Mg2SnTiO6 (No. 123); revTPSS; harmonic mean of the directional hole effective masses: 1.287 m_e
GeTiO3 (P4mm); r2SCAN+SOC; harmonic mean of the directional hole effective masses: 0.645 m_e